First-principles data

According to r²SCAN, C interstitial near SiO₂ on polar-face 4H-SiC (4H-SiC(0001) Si-face/SiO₂ interface 1, site 4.2 Å on the 4H-SiC side, 1 C and 2 Si bonds at charge +2 vs. 1 C and 3 Si bonds at charge -2) (remark: one site in one model; one charge is only metastable; its depth differs with its charge; the same calculation in HSE06 missed its lab check) has a transition level above valence band of 4H-SiC (-1/-2) of 2.77 eV.